Simulation summary

compound  symmetry  theory  reflectivity (450 nm) [%]  reflectivity (550 nm) [%]  reflectivity (633 nm) [%]  reflectivity (650 nm) [%]
Y2ZrGa9  No. 123  r2SCAN  67  67  66  66
Sc4AgAu3  No. 166  r2SCAN  31  30  48  50
TiNb3  No. 123  r2SCAN  53  51  56  58
Dy2Rh3Si5  No. 72  r2SCAN  40  41  45  46
Ni2PtGe  I4/mcm  r2SCAN  56  64  65  66
Ag3Au5  No. 25  r2SCAN  39  83  92  92
La2Pd3GaAl4  No. 115  r2SCAN  52  57  58  60
Sc4Rh7P6  No. 229  r2SCAN  47  53  44  47
La2Rh4IrB4  Fmmm  r2SCAN  43  51  54  56
Sc3Zr2Al3  No. 71  r2SCAN  52  56  59  58
Ba2Pt4Zn5  No. 69  r2SCAN  48  55  56  56
Ti8C3N2  No. 12  r2SCAN  42  51  53  53
Cs3Ag2PdBr9  No. 164  r²SCAN+rVV10  8  18  38  38
SrNiPN  No. 129  r2SCAN  25  23  17  15
Fe2MnGe  No. 216  r2SCAN  44  48  51  51
Rh2Si  No. 62  r2SCAN  50  56  58  59
YPtSn3  No. 107  r2SCAN  60  64  62  62
LaNi2P4  I4/mmm  r2SCAN  46  47  46  46
Sc4Cu2Ga5  No. 10  r2SCAN  48  49  52  52
CrMnPd4Ga2  No. 123  r2SCAN  50  57  56  55
Ca2MgGa7  No. 115  r2SCAN  61  64  59  59
Ag3Au3Zn10  No. 189  r2SCAN  77  79  81  81
TiPt6In  P4/mmm  r2SCAN  66  64  61  60
CuRhSe4  No. 12  r2SCAN  54  58  60  60